* ordered Hf0.5Zr0.5O2 (Pc), Al_Hf–Ta_Hf center, polar orthorhombic phase, Hf and Zr in alternate (001) planes, charge +1, spin 1/2, about C1 symmetry, nucleus: Al with 6 O at 1.91 to 1.98 Å, part of the defect, 1.95 Å from the atom with the most spin: PBEsol on HSE06 geometries (remark: the isotropic part lacks core polarization) ²⁷Al isotropic hyperfine coupling constant -22.9 MHz, b(²⁷Al) = (A_∥ − A_iso)/2 0.69 MHz